Simulation summary

When the (100) surface of Mn$_3$Al$_2$B$_2$ (Cmmm) (5.7-Å-thick slab) is calculated with HSE06, the calculated bandgap energy is 0.00 eV. We ran PBEsol on Na$_3$Li$_2$SbO$_5$ (Cm) and found that its excess enthalpy over a mechanical mixture of C2/m Li$_5$SbO$_5$ and C2/m Na$_5$SbO$_5$ is 34.41 meV/atom. We ran r2SCAN+SOC on the (110) surface of Ta$_2$Pd$_3$ (I4/mmm) (7.9-Å-thick slab) and found that its density of states within about 0.2 eV of the Fermi energy is 0.888 states/eV per atom. We ran PBEsol on LaGa$_3$ (C2/m) and found that its density of states within about 0.2 eV of the Fermi energy is 0.237 states/eV per atom. When the (110) surface of W$_4$Mo$_5$ (I4/mmm) (20.0-Å-thick slab) is calculated with LDA (remark: doubtful: it includes the strain energy of another functional's geometry), the surface energy is 3.37 J m⁻². We ran PBEsol on the (010) surface of Y$_2$IrNi (Amm2) (11.6-Å-thick slab) and found that its vacuum work function is 3.44 eV. We ran HSE06 on the (110) surface of ordered Hf$_{1.5}$Ti$_{0.5}$Pd (P4mm) (4.6-Å-thick slab) and found that its vacuum work function is 4.07 eV. We ran PBEsol on the (100) surface of LiSr$_2$RuO$_6$ (I4/m) (10.9-Å-thick slab) and found that its surface energy is 1.07 J m⁻². When I substituting for Se in Mo2S2SeTe (P-6m2) (1 in 6) is calculated with r2SCAN+D3(BJ), the unit-cell edge length a is 3.297 angstrom, the c is 26.24 angstrom, the mean dopant–neighbour distance over the 3 closest atoms is 2.810 angstrom and the atomic volume change ΔΩ/Ω$_0$ is 1.689 %. When CrFe$_3$Sb$_4$ (P$\bar{3}$m1) is calculated with HSE06, the net magnetic moment μ is 1.45 Bohr magnetons per atom. We ran vdW-DF3-opt2 on the (100) surface of NbCu$_2$ (I4/mmm) (8.1-Å-thick slab) and found that its vacuum work function is 4.55 eV. When bismuth at the ruthenium position (Bi$_{Ru}$) in Ru$_2$B$_3$ (P6$_3$/mmc) (1 in every 16 substituted) is calculated with LDA, the density of states within about 0.4 eV of the Fermi energy is 0.311 states/eV per atom.